DFT results

Formula & System & Method & Remark & E(pre-reaction complex) − E(surface) − E(gas-phase reactant) [eV] & Energy of reaction ΔE$_{r}$ (reactants and products both separated) [eV] & Reaction energy ΔE at the best site sampled, with reactants and products at infinite separation [eV] & Energy change on going from infinitely separated reactants to surface-bound products, before any desorb [eV] & Energy of desorption of the volatile reaction product [eV] \\
\hline
hydroxylated α-cristobalite SiO$_{2}$(101) (single silanols, 4.9 OH/nm²) & reaction O-H* + SnEt4 → O-SnEt3* + C2H6 (first ligand exchange), cell area 1.63 nm² & HSE06-D3(BJ)//r2SCAN+rVV10 & not checked against measurements & -0.77 & -1.47 & -1.52 & -1.81 & 0.33 \\